First-principles data

When LaCo2Ge2 (space group I4/mmm, no. 139) is calculated with r2SCAN+DMFT at 600 K with a fixed double counting, the relative change in resistivity for a tenfold reduction in the assumed scattering rate is 77 %.

When LiMnN2 (space group I-42d) is calculated with r2SCAN+DMFT at 600 K with a fixed double counting, the relative change in resistivity for a tenfold reduction in the assumed scattering rate is 45 % and the κe(600 K) from paramagnetic DMFT is 9.3 W/(m K).

We ran r2SCAN+DMFT at 600 K with a fixed double counting on Fe5Al6 (space group I4/mmm) (double counting: fixed, bands: r2scan, kelvin: 600) and found that its relative change in resistivity for a tenfold reduction in the assumed scattering rate is 57 %.

We ran r2SCAN+DMFT at 600 K with a fixed double counting on CrCo3As4 (space group Pm) and found that its relative change in resistivity for a tenfold reduction in the assumed scattering rate is 20 %, its DMFT power factor in the paramagnetic state at 600 K is 0.8 μW/(cm K²) and its κe(600 K) from paramagnetic DMFT is 11.0 W/(m K).

When Fe3GaGe2 (space group P6/mmm, no. 191) is calculated with r2SCAN+DMFT at 600 K with a fixed double counting, the relative change in resistivity for a tenfold reduction in the assumed scattering rate is 13 % and the κe(600 K) from paramagnetic DMFT is 12.3 W/(m K).

We ran r2SCAN+DMFT at 600 K with a fixed double counting on Mn2Co21B6 (space group Fm-3m, no. 225) and found that its relative change in resistivity for a tenfold reduction in the assumed scattering rate is 13 %, its DMFT power factor in the paramagnetic state at 600 K is 0.3 μW/(cm K²) and its κe(600 K) from paramagnetic DMFT is 18.0 W/(m K).

When Fe4Al3Si (space group P4/mmm) is calculated with r2SCAN+DMFT at 600 K with a fixed double counting, the relative change in resistivity for a tenfold reduction in the assumed scattering rate is 44 % and the κe(600 K) from paramagnetic DMFT is 17.8 W/(m K).

When Fe2CoB2 (space group P4/mbm, no. 127) is calculated with r2SCAN+DMFT at 600 K with a fixed double counting, the relative change in resistivity for a tenfold reduction in the assumed scattering rate is 20 % and the κe (DMFT, 600 K) is 15.7 W/(m K).

When SmMn6Sn4Ge2 (space group P6/mmm, no. 191) is calculated with r2SCAN+DMFT at 600 K with a fixed double counting, the relative change in resistivity for a tenfold reduction in the assumed scattering rate is 1 %, the DMFT power factor in the paramagnetic state at 600 K is 0.1 μW/(cm K²) and the κe(600 K) from paramagnetic DMFT is 6.4 W/(m K).

When MnRhAs (space group P-62m, no. 189) is calculated with r2SCAN+DMFT at 600 K with a fixed double counting, the relative change in resistivity for a tenfold reduction in the assumed scattering rate is 5 %, the DMFT power factor in the paramagnetic state at 600 K is 0.3 μW/(cm K²) and the κe(600 K) from paramagnetic DMFT is 7.4 W/(m K).

We ran r2SCAN+DMFT at 600 K with a fixed double counting on Ni2MnGa (space group I4/mmm, no. 139) and found that its relative change in resistivity for a tenfold reduction in the assumed scattering rate is 27 %, its DMFT power factor in the paramagnetic state at 600 K is 0.0 μW/(cm K²) and its κe(600 K) from paramagnetic DMFT is 13.2 W/(m K).

We ran r2SCAN+DMFT at 600 K with a fixed double counting on FeCo2Sn3 (space group Pmma, no. 51) and found that its relative change in resistivity for a tenfold reduction in the assumed scattering rate is 44 % and its κe(600 K) from paramagnetic DMFT is 15.7 W/(m K).

We ran r2SCAN+DMFT at 600 K with J = 1.1 eV and a fixed double counting on Y2Mn5Co12 (space group R-3m) (j: 1.1, double counting: fixed, bands: r2scan, kelvin: 600) and found that its relative change in resistivity for a tenfold reduction in the assumed scattering rate is 3 %, its DMFT power factor in the paramagnetic state at 600 K is 0.4 μW/(cm K²) and its κe(600 K) from paramagnetic DMFT is 11.0 W/(m K).

When TbFe4Al8 (space group I4/mmm, no. 139) is calculated with r2SCAN+DMFT at 600 K with a fixed double counting, the relative change in resistivity for a tenfold reduction in the assumed scattering rate is 26 % and the κe(600 K) from paramagnetic DMFT is 13.9 W/(m K).

We ran r2SCAN+DMFT at 600 K with a fixed double counting on MnCoGa (space group I4mm) and found that its relative change in resistivity for a tenfold reduction in the assumed scattering rate is 8 %, its DMFT power factor in the paramagnetic state at 600 K is 1.5 μW/(cm K²) and its κe (DMFT, 600 K) is 8.11 W/(m K).

We ran r2SCAN+DMFT at 600 K with a fixed double counting on Fe3GaSi2 (space group P4/mmm, no. 123) (double counting: fixed, bands: r2scan, kelvin: 600) and found that its relative change in resistivity for a tenfold reduction in the assumed scattering rate is 86 %.